Crystal, Space group, Case, Functional, Remark, Mean density of states in a window of roughly ±0.4 eV centred on EF [states/eV per atom]
MgGePb2N4, #82, -, LDA, -, 0.204
cubic Laves phase Pt2Na, -, "v_Na^0, calculated in a cell of 24 atoms", r2SCAN, doubtful, 0.444